First-principles data

ZrNbCN (R3m), B substituting for C, 25% B; GGA-PBE; DOS within ~0.4 eV of EF: 0.326 states/eV per atom
rhombohedral CdAg (R-3m); GGA-PBEsol; DOS within ~0.4 eV of EF: 0.251 states/eV per atom; orientationally averaged unscreened plasma frequency: 9.188 eV; free-carrier plasma energy in the ab plane: 9.171 eV; Drude ħω_p (c-axis component): 9.223 eV; orientation-averaged ρλ product: 8.926 10⁻¹⁶ Ω m²; ρλ perpendicular to the c-axis: 8.952 10⁻¹⁶ Ω m²
triclinic ordered TaWSe3.5Te0.5 (P1), chlorine-for-selenium substitution (site 6 of 7), 1/14 substitution; optB88-vdW (remark: doubtful); DOS within ~0.4 eV of EF: 0.399 states/eV per atom
rhombohedral ordered Zr0.5Ti0.5N (R-3m); BLYP; DOS within ~0.4 eV of EF: 0.414 states/eV per atom
orthorhombic ordered PtPdGe0.5Si0.5 (Pmmm), neutral platinum antisite on the silicon site, 24 atoms/cell; r2SCAN+rVV10; DOS within ~0.4 eV of EF: 0.372 states/eV per atom
cubic Bi3Na (Pm-3m); revTPSS; DOS within ~0.4 eV of EF: 0.535 states/eV per atom
In2PSb (R3m), Pb substituting for In (next to 1 P and 3 Sb), 1 in 14; RPBE (remark: doubtful); DOS within ~0.4 eV of EF: 0.129 states/eV per atom
rhombohedral In2CO (R3m), neutral oxygen interstitial, 28 atoms/cell; vdW-DF-cx; DOS within ~0.4 eV of EF: 0.185 states/eV per atom
SnSi7C6Ge2 (Pm), neutral C vacancy (site 5 of 6), 32-atom cell; r2SCAN meta-GGA; DOS within ~0.4 eV of EF: 0.098 states/eV per atom
Co3Cu (P-6m2), Ni substituting for Co (next to 12 Co), 16.7% Ni; vdW-DF-cx; DOS within ~0.4 eV of EF: 1.035 states/eV per atom; spin polarization around the Fermi energy: -57.30 %; total spin magnetic moment of the cell: 8.43 Bohr magnetons; maximum spin magnetic moment on a single atom: 1.590 Bohr magnetons
thiospinel Ti2LiS4, neutral titanium antisite on the lithium site, 28 atoms/cell; GGA-PBE (remark: doubtful); DOS within ~0.4 eV of EF: 0.694 states/eV per atom
RuCuAl4 (R-3m), neutral H interstitial, 24-atom cell; LAK; DOS within ~0.4 eV of EF: 0.350 states/eV per atom
monoclinic ordered MoSe0.5Te1.5 (P21/m); vdW-DF2; DOS within ~0.4 eV of EF: 0.366 states/eV per atom
TaWO4 (Cmmm), Cl substituting for O (next to 1 Ta and 2 W), 25% Cl; GGA-PBE; DOS within ~0.4 eV of EF: 0.428 states/eV per atom
CsCl-type LaZn (Pm-3m); GGA-PBE; DOS within ~0.4 eV of EF: 0.996 states/eV per atom
hexagonal MoSnSe4 (P-6m2), indium-for-tin substitution, 1/4 substitution; DFT-LDA; DOS within ~0.4 eV of EF: 0.274 states/eV per atom